(010)-oriented monoclinic KRuO3 surface (P2_1/c), film thickness 8.2 Å
functional: r²SCAN+D3(BJ)-ATM
remark: doubtful: it includes the strain energy of another functional's geometry
γ_surf: 0.57 J/m2

(100)-oriented tetragonal TiTaCu surface (P4/nmm), film thickness 9.5 Å
functional: MACE-MPA-0 (machine-learned potential)
γ_surf: 2.04 J/m2

Ti2CSb (P63/mmc), (10-10) surface, 11.1 Å film
functional: HSE06
remark: doubtful: it includes the strain energy of another functional's geometry
γ_surf: 2.24 J/m2

(100)-oriented tetragonal Sc2MoSi2 surface (P4/mbm), film thickness 13.3 Å
functional: SevenNet-0 (machine-learned potential)
γ_surf: 1.93 J/m2

(0001)-oriented rhombohedral Sc4Pd2Al surface (R-3m), film thickness 22.0 Å
functional: r²SCAN
γ_surf: 0.97 J/m2

CaHf2Ir2 (I4/mmm), (100) surface, 4.4 Å film
functional: vdW-DF-cx
remark: doubtful: it includes the strain energy of another functional's geometry
γ_surf: 1.90 J/m2

Cu5Sn (Cmmm), (100) surface, 7.6 Å film
functional: PET-OMat-S (machine-learned potential)
γ_surf: 1.20 J/m2

(10-11)-oriented trigonal CaZn2P2 surface (P-3m1), film thickness 6.1 Å
functional: PBEsol
γ_surf: 1.03 J/m2

(010)-oriented monoclinic TiAl5 surface (C2/m), film thickness 4.3 Å
functional: EAM (force field)
remark: doubtful
γ_surf: 1.08 J/m2

(110)-oriented cubic NbMo surface (Pm-3m), film thickness 11.3 Å
functional: PBEsol
γ_surf: 2.87 J/m2

(100)-oriented orthorhombic Sc2Se surface (Pnma), film thickness 3.6 Å
functional: LDA
remark: doubtful: it includes the strain energy of another functional's geometry
γ_surf: 1.23 J/m2

(110)-oriented cubic Ra2CaSeO6 surface (Fm-3m), film thickness 11.7 Å
functional: MS0
remark: doubtful: it includes the strain energy of another functional's geometry
γ_surf: 1.16 J/m2

(010)-oriented monoclinic KRuPb2O6 surface (P2_1/c), film thickness 9.4 Å
functional: HSEsol
remark: doubtful: it includes the strain energy of another functional's geometry
γ_surf: 0.17 J/m2

(110)-oriented tetragonal Ir4RhAl5 surface (P4/mmm), film thickness 4.2 Å
functional: r²SCAN
γ_surf: 2.34 J/m2

(010)-oriented monoclinic ordered Mg0.4Cd0.6S0.4Se0.6 surface (Cm), film thickness 4.2 Å
functional: r²SCAN+SOC
remark: doubtful: it includes the strain energy of another functional's geometry
γ_surf: 0.40 J/m2

(010)-oriented orthorhombic HfNiGe surface (Pnma), film thickness 3.8 Å
functional: PBEsol
γ_surf: 2.12 J/m2

Be6NiZn (R-3m), (11-20) surface, 7.3 Å film
functional: PBEsol
γ_surf: 1.85 J/m2

(10-10)-oriented rhombohedral Mg5Zn surface (R32), film thickness 9.2 Å
functional: LDA
remark: doubtful: it includes the strain energy of another functional's geometry
γ_surf: 0.79 J/m2

(100)-oriented monoclinic ordered In0.75Ga0.25As0.5Sb0.5 surface (C2/m), film thickness 20.1 Å
functional: PET-MAD-S 1.6 (machine-learned potential)
γ_surf: 0.66 J/m2

monoclinic GeTe2 (germanium ditelluride) (C2/c), (001) surface plane, film thickness 17.2 Å
functional: PBEsol
γ_surf: 0.37 J/m2

(11-20)-oriented hexagonal SrAl2As2 surface (P6_3/mmc), film thickness 4.0 Å
functional: HSE06
remark: doubtful: it includes the strain energy of another functional's geometry
γ_surf: 0.61 J/m2

BaLaNO (R3m), (11-20) surface, 7.5 Å film
functional: PBEsol
γ_surf: 0.76 J/m2

(010)-oriented orthorhombic ordered Mg0.5Cd0.5O surface (Pmmn), film thickness 9.0 Å
functional: HSE06
γ_surf: 0.67 J/m2

(10-11)-oriented rhombohedral Mn3Ga4 surface (R-3m), film thickness 7.1 Å
functional: r²SCAN
γ_surf: 1.10 J/m2